Q: What does PBEsol+D3 give for Ga2TeSe [P-6m2] (remark: doubtful: it includes the strain energy of another functional's geometry)?
A: The ΔE vs. P63mc order is 4.498 meV/atom.

Q: What does r2SCAN give for Cs2NbBr2I4 [I4/mmm]?
A: The theoretical energy band gap is 0.00 eV.

Task: estimate the SevenNet-l3i5+D3(BJ) (machine-learned potential) result for C5H8BrIN2OSe [P-1].
Answer: cell volume per atom 13.1 A^3/atom

Q: What does HSE06 give for Co2N [Pnnm]?
A: The theoretical energy band gap is 0.00 eV.

Task: estimate the BEEF-vdW result for ZnAs2Te [R3m].
Answer: E_form -0.09 eV/atom

Task: estimate the HSE06 result for Ag2NiAu [P4/mmm] (under 6 GPa) (remark: doubtful: the average over energy may be far from the value at the Fermi level itself, and can even change the other way).
Answer: density of states within about 0.2 eV of the Fermi energy 0.319 states/eV per atom

Task: estimate the r2SCAN+SOC result for Mn2Ag [I4/mmm] (remark: not the ground state).
Answer: magnetic moment per atom 2.56 μB per atom

Q: What does r2SCAN give for B2AsN [P-4m2]?
A: The cell volume per atom is 9.5 A^3/atom.

Q: What does TPSS give for Li2Ba2AsBi [Pmma]?
A: The theoretical energy band gap is 0.58 eV.

Q: What does PBEsol give for MnSb4Se7 [C2/m] (120° magnetic spiral) (remark: doubtful)?
A: The ΔE vs. the calculation with initially parallel spins is -10.74 meV per Mn atom.

Q: What does AK13 give for Au2Al2SeS3 [C2]?
A: The ε∞ (isotropic average) is 6.181 and the direction-averaged n(0) is 2.486.

Task: estimate the PBEsol result for Zn6SSe2Te3 [Amm2].
Answer: longitudinal acoustic velocity (polycrystalline average) 4.144 km/s, isotropic aggregate VS 2.210 km/s and ΘD (elastic) 253.2 K

Q: What does SevenNet-l3i5+D3(BJ) (machine-learned potential) give for CaInAlSe4 [I-4] ((100) in-plane biaxial strain of -1%)?
A: The strain-induced change in total energy is 0.843 meV/atom and the average in-plane stress (tensile positive) is -0.493 GPa.

Task: estimate the PET-OMat-S (machine-learned potential) result for In4Al3NSb6 [R3m].
Answer: lowest Γ-point phonon frequency excluding acoustic modes (imaginary reported as negative) 20.18 1/cm

Task: estimate the MACE-MPA-0 (machine-learned potential) result for Ni2CoAl3 [P4/mmm].
Answer: incompressibility 176 GPa

Q: What does r2SCAN give for Ga6AlAsSb6 [R3m] (under 1 GPa)?
A: The cell volume per atom is 27.6 A^3/atom.

Task: estimate the r2SCAN result for HgIrF6 [R-3].
Answer: cell volume per atom 14.3 A^3/atom

Q: What does optPBE-vdW give for La3YSc2O6 [C2/m] (+1% uniaxial strain along [001])?
A: The density of states within about 0.4 eV of the Fermi energy is 0.361 states/eV per atom.

Q: What does MACE-MPA-0 (machine-learned potential) give for ZrGeSiN4 [Imma]?
A: The lowest Γ-point phonon frequency excluding acoustic modes (imaginary reported as negative) is -66.58 1/cm.

Task: estimate the PET-OMAD-S (machine-learned potential) result for Ga2In4P5As [P3m1].
Answer: Voigt–Reuss–Hill shear modulus 32.43 GPa, VRH-averaged elastic modulus E 83.67 GPa, second-order elastic constant C11 113.8 GPa, second-order elastic constant C12 43.58 GPa, second-order elastic constant C13 38.31 GPa and second-order elastic constant C33 130.1 GPa

Q: What does rVV10 give for CH3F [P2_1/c] (under 2 GPa) (remark: doubtful: the cells may differ in a second way, such as a distortion that only some of them made, so their differences needn't come from the stated change)?
A: The cell length a is 3.882 Å, the b is 6.762 Å, the unit-cell parameter c is 6.258 Å, the density is 1.488 g/cm3 and the volume strain εV is -13.46 %.

Q: What does r2SCAN give for HfTi3Se8 [C2/m] (under 2 GPa)?
A: The density of states within about 0.4 eV of the Fermi energy is 0.208 states/eV per atom.

Task: estimate the PET-OMat-S (machine-learned potential) result for FeZnZr2O6 [R3].
Answer: Voigt–Reuss–Hill shear modulus 24.21 GPa, VRH-averaged elastic modulus E 68.86 GPa, second-order elastic constant C11 259.0 GPa, second-order elastic constant C12 158.4 GPa, second-order elastic constant C13 88.81 GPa and second-order elastic constant C33 186.2 GPa

Task: estimate the LDA result for HfScIr2 [Pm-3m].
Answer: theoretical energy band gap 0.00 eV